Simulation summary

tetragonal GaNb (I41/amd), (101) surface, d_slab = 10.7 Å by DFT (LDA) -> E_vac − E_F 4.0 eV